Computed values

ordered Cd0.5Mg0.375Zn0.125Se0.375Te0.625 (space group Pm) by PBEsol => electron effective mass m* 0.10 mₑ
ordered Zn0.5Cd0.5CO3 (space group R-3) by GLLB-SC => electron effective mass m* 0.67 mₑ